DFT results

Compound, Space group, Case, Method, Result
monoclinic ZrO2, -, "complex of C incorporated on the O sublattice and Ta incorporated on the Zr sublattice (C(O)–Ta(Zr)), charge -1, at a 4-fold site of O, C1 symmetry", DFT (r2SCAN), bond length C-Ta (at the defect) 1.978 Å; net spin moment 0 μB
HfZrO4, Pc, "complex of C incorporated on the O sublattice and Ta incorporated on the Hf sublattice (C(O)–Ta(Hf)), polar orthorhombic phase, Hf and Zr in alternate (001) planes, charge -1, at a 4-fold site of O, C1 symmetry", PBEsol at r2SCAN's lattice, bond length C-Ta (at the defect) 1.958 Å